Formula	Symmetry	System	Method	Remark	Result	measured
FrLiZnTeSe	C2221	-	r²SCAN	-	density 5.584 g/cm³; mean distance to the nearest neighbour 2.843 Å; lattice constant a 6.213 Å; lattice constant b 15.57 Å; lattice constant c 6.172 Å; mean distance from the Zn site to its 8 nearest neighbours 2.865 Å	-
Nb6RhGa	Pm-3	-	r²SCAN	-	density 8.864 g/cm³; mean distance to the nearest neighbour 2.620 Å; lattice constant a 5.152 Å; mean distance from the Rh site to its 12 nearest neighbours 2.871 Å	-
AlHBr	Immm	-	PBEsol	-	density 2.796 g/cm³; mean distance to the nearest neighbour 2.086 Å; lattice constant a 3.921 Å; lattice constant b 4.630 Å; lattice constant c 14.12 Å; mean distance from the Al site to its 9 nearest neighbours 3.015 Å	-
SrLa3Zn2	P4/mmm	-	r²SCAN	-	density 5.316 g/cm³; mean distance to the nearest neighbour 3.313 Å; lattice constant a 3.852 Å; lattice constant c 13.37 Å; mean distance from the La site to its first shell of neighbours 3.362 Å	-
MoCo8	I4/mmm	-	r²SCAN	-	density 9.235 g/cm³; mean distance to the nearest neighbour 2.458 Å; lattice constant a 7.563 Å; lattice constant c 3.567 Å; mean distance from the Co site to its 12 nearest neighbours 2.517 Å	-
C	Fd-3m	-2.4% biaxial strain in the (110) plane	r²SCAN	-	density 3.689 g/cm³; mean distance to the nearest neighbour 1.508 Å; shortest distance from C to its first shell of neighbours 1.508 Å; longest distance from C to its first shell of neighbours 1.532 Å; strain normal to the (110) plane 0.354 %	unstrained C (diamond, Fd-3m): density = 3.52 g/cm³ (CVD)
ordered In0.5Ga0.5P	Cm	-	r²SCAN	-	density 4.466 g/cm³; mean distance to the nearest neighbour 2.414 Å; lattice constant a 14.87 Å; lattice constant b 3.997 Å; lattice constant c 6.956 Å; β of the conventional cell 117.5 °	-
Rb2AuI	R-3m	-	HSE06	-	density 4.212 g/cm³; mean distance to the nearest neighbour 3.633 Å; lattice constant a 5.162 Å; lattice constant c 25.36 Å; mean distance from the I site to its 6 nearest neighbours 3.697 Å	-
Sn2CAs4	Aea2	-	r²SCAN	-	density 4.526 g/cm³; mean distance to the nearest neighbour 2.272 Å; lattice constant a 7.101 Å; lattice constant b 16.84 Å; lattice constant c 6.740 Å; mean distance from the As site to its first shell of neighbours 2.438 Å	-
SrZnW2O8	I-4	-	r²SCAN	-	density 7.051 g/cm³; mean distance to the nearest neighbour 1.893 Å; lattice constant a 5.234 Å; lattice constant c 11.15 Å; mean distance from the Zn site to its 8 nearest neighbours 2.365 Å	-
NaNiCl3	R-3	-	HSE06	-	density 2.885 g/cm³; mean distance to the nearest neighbour 2.486 Å; lattice constant a 6.352 Å; lattice constant c 18.59 Å; mean distance from the Ni site to its 6 nearest neighbours 2.430 Å	-
Ti6CdCu2	Fmmm	-	r²SCAN	-	density 5.996 g/cm³; mean distance to the nearest neighbour 2.742 Å; lattice constant a 4.139 Å; lattice constant b 11.28 Å; lattice constant c 12.50 Å; mean distance from Cd to its 12 nearest neighbours 2.869 Å	-
MgGe2S2Se	Immm	-	r²SCAN	-	density 4.306 g/cm³; mean distance to the nearest neighbour 2.687 Å; lattice constant a 3.853 Å; lattice constant b 5.426 Å; lattice constant c 11.53 Å; mean distance from the Ge site to its 6 nearest neighbours 2.741 Å	-
Mg2CdO3	Cmcm	-	r²SCAN	-	density 5.350 g/cm³; mean distance to the nearest neighbour 2.091 Å; lattice constant a 4.459 Å; lattice constant b 13.16 Å; lattice constant c 4.421 Å; mean distance from the Cd site to its 6 nearest neighbours 2.267 Å	-
Cr2CuRuNi2Ga2	C222	-	PBEsol	not the ground state	density 8.953 g/cm³; mean distance to the nearest neighbour 2.507 Å; lattice constant a 5.332 Å; lattice constant b 6.822 Å; lattice constant c 5.359 Å; mean distance from the Cr site to its 12 nearest neighbours 2.589 Å	-
W	Pm-3n	-	r²SCAN	-	density 18.85 g/cm³; mean distance to the nearest neighbour 2.604 Å; lattice constant a 5.060 Å; mean distance from the W site to its first shell of neighbours 2.915 Å	density = 19 g/cm³ (β-W (A15), X-ray density from lattice constant), a = 5.036 Å (β (A15))
ordered Cd0.25Mg0.75Se0.75Te0.25	R3m	-	HSE06	-	density 3.981 g/cm³; mean distance to the nearest neighbour 2.626 Å; lattice constant a 8.663 Å; lattice constant c 10.59 Å; mean distance from the Mg site to its 4 nearest neighbours 2.635 Å	-
NaLiLaYTe4	P2/m	-	r²SCAN	-	density 5.004 g/cm³; mean distance to the nearest neighbour 3.133 Å; lattice constant a 7.720 Å; lattice constant b 4.494 Å; lattice constant c 7.796 Å; β of the conventional cell 109.5 °	-
PbAu2ZnGa	P3m1	-	PBEsol	-	density 11.50 g/cm³; mean distance to the nearest neighbour 2.660 Å; lattice constant a 4.273 Å; lattice constant c 6.726 Å; mean distance from the Pb site to its 6 nearest neighbours 2.983 Å	-
SnTi2O	Cmmm	-	r²SCAN	-	density 6.083 g/cm³; mean distance to the nearest neighbour 2.214 Å; lattice constant a 5.574 Å; lattice constant b 7.680 Å; lattice constant c 2.939 Å; mean distance from the Sn site to its 2 nearest neighbours 2.787 Å	-
LiScSn2O6	R3	-	r²SCAN	-	density 5.581 g/cm³; mean distance to the nearest neighbour 2.041 Å; lattice constant a 5.302 Å; lattice constant c 14.13 Å; mean distance from Sn to its 6 nearest neighbours 2.076 Å	-
MnFe2Pd3	P4/mmm	-	PBEsol	not the ground state	density 9.941 g/cm³; mean distance to the nearest neighbour 2.646 Å; lattice constant a 2.719 Å; lattice constant c 10.98 Å; mean distance from the Pd site to its first shell of neighbours 2.783 Å	-
Zr4AgGa	I422	-	r²SCAN	-	density 7.225 g/cm³; mean distance to the nearest neighbour 2.822 Å; lattice constant a 6.929 Å; lattice constant c 5.194 Å; mean distance from the Ag site to its 10 nearest neighbours 2.867 Å	-
Ti2Al3Ag3	Pm	-	r²SCAN	-	density 6.320 g/cm³; lattice constant a 5.633 Å; lattice constant b 4.351 Å; lattice constant c 5.710 Å; β of the conventional cell 110.1 °	-
MnS	Cmc21	-	PBEsol	-	density 3.741 g/cm³; mean distance to the nearest neighbour 2.314 Å; lattice constant a 3.813 Å; lattice constant b 6.411 Å; lattice constant c 6.319 Å; mean distance from the S site to its 4 nearest neighbours 2.325 Å	MnS (cubic): density = 3.99 g/cm³ (298 K)
Zr2Se	P63/mmc	-	r²SCAN	-	density 6.596 g/cm³; mean distance to the nearest neighbour 2.775 Å; lattice constant a 3.510 Å; lattice constant c 12.33 Å; mean distance from the Zr site to its 6 nearest neighbours 2.949 Å	-
LiCd2GaTe4	I-42m	-	HSE06	-	density 5.157 g/cm³; mean distance to the nearest neighbour 2.704 Å; lattice constant a 6.472 Å; lattice constant c 12.48 Å; mean distance from the Li site to its 4 nearest neighbours 2.783 Å	-
Co2RuSn	Fm-3m	-	r²SCAN	-	density 10.04 g/cm³; mean distance to the nearest neighbour 2.627 Å; lattice constant a 6.067 Å; mean distance from the Ru site to its 8 nearest neighbours 2.627 Å	-
BaIn2O2	I41/amd	-	r²SCAN	-	density 5.627 g/cm³; mean distance to the nearest neighbour 2.235 Å; lattice constant a 6.768 Å; lattice constant c 10.28 Å; mean distance from the In site to its 2 nearest neighbours 2.168 Å	-
Ba2FeAuN	P4/mmm	-	r²SCAN	-	density 7.184 g/cm³; mean distance to the nearest neighbour 2.594 Å; lattice constant a 5.782 Å; lattice constant c 3.744 Å; mean distance from the Fe site to its 2 nearest neighbours 1.872 Å	-
La2IrAg	R3m	-	r²SCAN	-	density 8.249 g/cm³; mean distance to the nearest neighbour 2.982 Å; lattice constant a 4.236 Å; lattice constant c 22.46 Å; mean distance from the Ir site to its 6 nearest neighbours 2.890 Å	-
GaInSSe	R3m	-	PBEsol	-	density 5.786 g/cm³; mean distance to the nearest neighbour 2.665 Å; lattice constant a 3.674 Å; lattice constant c 21.77 Å; mean distance from the Ga site to its 6 nearest neighbours 2.548 Å	-